Calculated properties

r²SCAN+U predicts that BaMnV2O8 (C2/m) has an atomic volume of 15 Å³ per atom.